First-principles data

copper in #225, (111) cleavage, cleaved between atomic layers spaced 2.06 Å apart / r2SCAN meta-GGA (remark: not checked against measurements) / relaxed cleavage energy (sum over both faces, 1×1 cell) 3.14 J m⁻² / unrelaxed cleavage energy (total for both faces) 3.15 J m⁻² / critical cleavage stress σc for rigid separation 22.4 GPa / critical opening δc at peak cohesive stress 0.45 Å / ideal work of separation per severed bond (no relaxation) 0.36 eV